First-principles data

4H-SiC/SiO2 heterostructure formed on the polar faces (model no. 4), C atom (bonded to 1 C at 1.64 Å and 3 Si at 1.92 to 1.94 Å; 2.1 Å from the defect's centre; 1.3 Å into the 4H-SiC from the interface at the Si face (0001) of 4H-SiC) at a C dangling bond (backed by three C, a C on a Si site of the top layer) with added Cl (charge 0; at the interface at the Si face (0001) of 4H-SiC) in a stack | PBEsol ΔSCF on HSE06 geometries (remark: atoms' shifts narrowly missed their lab check; one small model of the interface) | ΔE_B(C 1s) relative to the mean E_B inside the 4H-SiC without the defect 0.73 eV | initial-state contribution to the C 1s core-level shift relative to the mean line position inside defect-free 4H-SiC 0.66 eV | C 1s binding energy shift due to final-state effects, relative to the average inside the 4H-SiC with the defect absent 0.07 eV